According to r2SCAN, Sr2Cd2P2Se [R-3m, rhombohedral] has a net magnetic moment μ of 0.00 μB per atom.

At the r2SCAN level, Mo3Ni20B6 [C2/m] shows a net magnetic moment μ of 0.00 μB per atom.

According to r2SCAN+U, RuO4 [C2/c, monoclinic] has a net magnetic moment μ of 0.00 μB per atom.

According to r2SCAN, Zr3TiC4 [C2/m, monoclinic] has a net magnetic moment μ of 0.00 μB per atom.